{"formula": "amorphous form of InGaZnO4", "case": "O atom (neighbours Zn at 1.94 Å (which has 4 O), In at 2.07 Å (6 O), In at 2.18 Å (6 O), In at 2.34 Å (6 O); 3.59 Å from the defect) at an O vacancy (charge +2; the missing O was bonded to 2 Ga and 1 Zn; nearest metals Zn at 1.9 Å, Ga at 2.1 Å, Ga at 2.7 Å, In at 3.6 Å and Ga at 3.8 Å), 1 eV broadening applied, energy calibrant: measured ZnO peak", "xc": "r2SCAN with half a core hole", "remark": "not checked against measurements; a learned potential made the glass; includes a lasting rearrangement of the glass", "O K-edge absorption intensity at the top of peak 1 of 3 (as a cross section) [Mb]": 1.02, "cross section at the 2nd of 3 maxima in the O K-edge NEXAFS [Mb]": 1.15, "absolute height of the 3rd of 3 oxygen K-edge absorption peaks [Mb]": 0.90}